DFT results

Calculations on Si–N bond cleavage in Si(CH3)(NH2)2-NHSiH3 (a cluster model of SiCN) by H2F3⁻ in aqueous solution (3 additional explicit water molecules, 1 M etchant, associative mechanism) with PBE0-D3(BJ)/SMD//B3LYP-D4 (remark: this method missed its lab check; the change with temperature is unreliable; probably overstates the barrier, as another protonated group would leave first; ωB97M-V's Si-N barriers are far below those from measured etch rates) yield a log₁₀(k_TST/s⁻¹) per bond (80 °C, [etchant] = 1 M) of 6.2. Calculations on Ge-O bond breaking in the cluster Ge(GeH3)3-OGeH3, modelling the native oxide of germanium, by H3PO4 in aqueous solution (3 additional explicit water molecules, 1 M etchant, associative mechanism) with PBE0-D3(BJ)/SMD//B3LYP-D4 (remark: this method missed its lab check; the change with temperature is unreliable) yield a log₁₀(k_TST/s⁻¹) per bond (80 °C, [etchant] = 1 M) of 2.5 and a log₁₀(k_TST/s⁻¹) per bond (160 °C, [etchant] = 1 M) of 2.6. With r²SCAN-D4/SMD//B3LYP-D4, we obtain for OH⁻ cleavage of Si-O in Si(CH2CH2CF3)(OH)2-OSiH3(aq), a cluster model of a low-κ film or a silane monolayer (3 additional explicit water molecules, 1 M etchant, associative mechanism) (remark: this method missed its lab check; the change with temperature is unreliable) a log₁₀(k_TST/s⁻¹) per bond (80 °C, [etchant] = 1 M) of 4.8. Calculations on cleavage of the Si–C bond in Si(OSiH3)2(OH)-CH3, a molecular model of low-k organosilicate glass, by aqueous H3PO4 (direct mechanism with no adduct intermediate, 3 additional explicit waters, etchant concentration 1 mol/L) with PBE0-D3(BJ)/SMD//B3LYP-D4 (remark: this method missed its lab check; the change with temperature is unreliable) yield a log₁₀(k_TST/s⁻¹) per bond (80 °C, [etchant] = 1 M) of -16.1 and a log₁₀(k_TST/s⁻¹) per bond (160 °C, [etchant] = 1 M) of -13.0. Calculations on the aqueous cleavage of the Si-N bond of SiCl(OH)2-NHSiH3 (a cluster model of nitride with leftover Cl) by OH⁻ with N(CH3)4⁺ (3 further explicit waters, etchant at 1 mol/L, its parts already together, associative path) with ωB97M-V/C-PCM//B3LYP-D4 (remark: this method missed its lab check; the change with temperature is unreliable; ωB97M-V's Si-N barriers are far below those from measured etch rates) yield a log10 of the Eyring rate constant per bond (s⁻¹) at 80 °C and 1 M preassociated etchant of 1.6. With PBE0-D3(BJ)/SMD//B3LYP-D4, we obtain for Zr-N scission by HF2⁻ at an oxidized Zr nitride surface (aqueous, cluster model ZrF3-NH2) (3 additional explicit H₂O, etchant at 1 mol L⁻¹, path starting with binding of the new group at the metal center) (remark: this method missed its lab check; the change with temperature is unreliable; the metal has fewer neighbors than in many solids, so may react far more easily than its film; the metal may hold too few waters; ωB97M-V's barriers on metals are below measured ones) a log₁₀(k_TST/s⁻¹) per bond (80 °C, [etchant] = 1 M) of 5.8. Calculations on the aqueous cleavage of the Si-B bond of SiF3-BH3⁻ (a cluster model of boron-doped silicon) by water (3 additional explicit water molecules, pure water, associative mechanism) with LC-ωPBE-D3(BJ)/SMD//B3LYP-D4 (remark: this method missed its lab check; the change with temperature is unreliable) yield a log10 of the per-bond transition state theory rate in s⁻¹ at 80 °C in pure H2O of -8.7 and a log10 of the per-bond transition state theory rate in s⁻¹ at 160 °C in pure H2O of -6.3. With ωB97M-V/C-PCM//B3LYP-D4, we obtain for the aqueous acid etch step on an oxidized Mo nitride surface (cluster MoO2(OH)-NHMoO2OH, Mo-N bond hydrolyzed with H3O⁺) (3 additional explicit water molecules, 1 M etchant, hydrolysis) (remark: this method missed its lab check; the change with temperature is unreliable; the metal has fewer neighbors than in many solids, so may react far more easily than its film; the metal may hold too few waters; ωB97M-V's barriers on metals are below measured ones; forms with a further bridge, which can be much lower, were left out) a log₁₀(k_TST/s⁻¹) per bond (80 °C, [etchant] = 1 M) of 7.1 and a log₁₀(k_TST/s⁻¹) per bond (160 °C, [etchant] = 1 M) of 8.0. With r²SCAN-D4/SMD//B3LYP-D4, we obtain for the breaking of the Si-N bond by F⁻(aq) in silicon nitride modeled as the cluster Si(NH2)2(OH)-NHSiH3 (4 additional explicit water molecules, 1 M etchant, associative mechanism) (remark: this method missed its lab check; the change with temperature is unreliable; ωB97M-V's Si-N barriers are far below those from measured etch rates) a log₁₀(k_TST/s⁻¹) per bond (80 °C, [etchant] = 1 M) of 4.0. With PBE0-D3(BJ)/SMD//B3LYP-D4, we obtain for oxidation in aqueous solution of the Si-Si bond in Si(OH)-Si at a corner atom of a ten-silicon-atom cage capped with H, mimicking a (111) face, by H2O2 together with HCl (3 extra explicit H2O, preassociated etchant at 1 mol/L, multistep oxidation) (remark: this method missed its lab check; the change with temperature is unreliable) a log10 of the Eyring rate constant per bond (s⁻¹) at 80 °C and 1 M preassociated etchant of -4.0. Calculations on Ge–H cleavage of Ge(GeH3)3-H by NH2O⁻ (germanium cluster model, aqueous) (direct mechanism with no adduct intermediate, 3 additional explicit waters, etchant concentration 1 mol/L) with ωB97M-V/C-PCM//B3LYP-D4 (remark: this method missed its lab check; the change with temperature is unreliable; ωB97M-V's barriers for Ge and SiGe are far above those from measured etch rates) yield a log₁₀(k_TST/s⁻¹) per bond (80 °C, [etchant] = 1 M) of -6.8. With LC-ωPBE-D3(BJ)/SMD//B3LYP-D4, we obtain for aqueous W-O scission with F⁻ as the etching species (WO2(OH)-OWO2OH cluster for WO3) (4 additional explicit H₂O, etchant at 1 mol L⁻¹, path starting with binding of the new group at the metal center) (remark: this method missed its lab check; the change with temperature is unreliable; the metal has fewer neighbors than in many solids, so may react far more easily than its film; the metal may hold too few waters; ωB97M-V's barriers on metals are below measured ones; forms with a further bridge, which can be much lower, were left out) a log₁₀(k_TST/s⁻¹) per bond (80 °C, [etchant] = 1 M) of 7.0. With PBE0-D3(BJ)/SMD//B3LYP-D4, we obtain for the aqueous cleavage of the Si-P bond of SiH2(OH)-PH2 (a cluster model of phosphorus-doped silicon) by acid hydrolysis with H3O⁺ (direct mechanism with no adduct intermediate, 3 additional explicit waters, etchant concentration 1 mol/L) (remark: this method missed its lab check; the change with temperature is unreliable; probably too high, as the hydronium must stay beside the bond) a log₁₀(k_TST/s⁻¹) per bond (80 °C, [etchant] = 1 M) of 1.7 and a log₁₀(k_TST/s⁻¹) per bond (160 °C, [etchant] = 1 M) of 2.1. Calculations on the Ti–O bond-breaking reaction of the TiO2 model cluster Ti(OH)3-OTi(OH)3 with HO2⁻ (O–O bond retained) in water (3 additional explicit H₂O, etchant at 1 mol L⁻¹, path starting with binding of the new group at the metal center) with r²SCAN-D4/SMD//B3LYP-D4 (remark: this method missed its lab check; the change with temperature is unreliable; the metal has fewer neighbors than in many solids, so may react far more easily than its film; the metal may hold too few waters; ωB97M-V's barriers on metals are below measured ones; forms with a further bridge, which can be much lower, were left out) yield a log₁₀(k_TST/s⁻¹) per bond (80 °C, [etchant] = 1 M) of 6.4. With ωB97M-V/C-PCM//B3LYP-D4, we obtain for the aqueous cleavage of the Si-H bond of Si(OH)-H on an edge of a ten-atom cage cut from silicon and capped with H, as on a (100) face (a cluster model of silicon) by OH⁻ with N(CH3)4⁺ (3 more waters included explicitly, 1 mol dm⁻³ etchant with its components already associated, proceeds associatively) (remark: this method missed its lab check; the change with temperature is unreliable) a log10 of the Eyring rate constant per bond (s⁻¹) at 80 °C and 1 M preassociated etchant of 5.4. Calculations on the aqueous oxidation of the Ge-H bond of GeH3-H by H2O2 with NH3 (3 further explicit waters, etchant at 1 mol/L, its parts already together, one-step oxidation) with LC-ωPBE-D3(BJ)/SMD//B3LYP-D4 (remark: this method missed its lab check; the change with temperature is unreliable; B3LYP-D4 and ωB97M-V disagree, so the saddle may be misplaced; ωB97M-V's barriers for Ge and SiGe are far above those from measured etch rates) yield a log10 of the Eyring rate constant per bond (s⁻¹) at 80 °C and 1 M preassociated etchant of -15.9.